At the HSE06 level, In on Hf's site next to Mg on Hf's site in monoclinic HfO2 (P21/c) shows an E<sub>b</sub> (isolated defects minus complex) for E<sub>F</sub> at midgap of -0.33 eV and an E<sub>b</sub> (isolated defects minus complex) for E<sub>F</sub> at the CBM of -0.33 eV.